Simulation summary

amorphous oxide with a metal composition of In:Ga:Zn = 1:4:1, O atom (neighbours Ga at 1.84 Å (which has 4 O), Ga at 1.89 Å (4 O), Zn at 1.96 Å (4 O)), melt-quench model no. 7, without defects, 1 eV smearing, energy calibration from the experimental ZnO peak position; LAK with a full core hole on r2SCAN geometries (remark: such values missed their lab check; a learned potential made the glass); onset of the O K-edge absorption (where the cross-section reaches 0.25 Mb) 532.41 eV; centroid of the O K-edge absorption (over 528 to 548 eV) 538.57 eV; peak energy of the O K-edge absorption (1st of 4 peaks) 534.3 eV; peak energy of the O K-edge absorption (2nd of 4 peaks) 536.1 eV; peak energy of the O K-edge absorption (3rd of 4 peaks) 537.9 eV; peak energy of the O K-edge absorption (4th of 4 peaks) 542.9 eV